compound	symmetry	theory	result
WSeS	C2/m	r2SCAN+rVV10	ρ 8.38 g/cm³; decomposition energy (negative if stable) 1 meV per atom; cohesive energy per atom 5.49 eV per atom
monoclinic Sr8Sn2Se3S	#12	r2SCAN	ρ 4.02 g/cm³; decomposition energy (negative if stable) 102 meV per atom; cohesive energy per atom 3.83 eV per atom
SrCaBe4Al4N8	P4/m	r2SCAN	ρ 3.61 g/cm³; decomposition energy (negative if stable) 81 meV per atom; cohesive energy per atom 5.32 eV per atom
orthorhombic Cu2WO4	#36	r2SCAN+U	ρ 6.80 g/cm³; decomposition energy (negative if stable) 22 meV per atom